First-principles data

[RPBE] lone Rh adatom on TiN(111) with O filling all the sites that the next N layer would occupy, prior to any reaction with the substrate (remark: the same calculation in r2SCAN+rVV10 missed its lab check; an idealized termination): energy released on adsorbing a free atom from vacuum (positive if exothermic) = 1.60 eV